Computed values

crystal; symmetry; case; method; remark; result
orthorhombic ordered In0.5Ga0.5S0.5Te0.5; Pmn2_1; under uniaxial strain of +3% in the [100] direction; HSE06@PBE; -; theoretical smallest valence-to-conduction band gap at the same k-point 1.294 eV
MnFe2Co; P2/m; +1% biaxial strain in the (001) plane; LDA; -; "density of states N(E) averaged over approximately EF ± 0.2 eV 1.528 states/eV per atom; spin polarization near the Fermi level 22.48 %; largest on-site spin moment 2.183 μB"
trigonal InGe2SbTe5; P3m1; -; optB88-vdW; doubtful: the gap is so narrow that the bands may be crossed or inverted; theoretical band gap Eg 0.04 eV
monoclinic FeWSn2; P2_1; under biaxial strain of +2.4% in the (010) plane, other dimensions fixed; PBE; -; magnetic moment per atom 0.55 μB/atom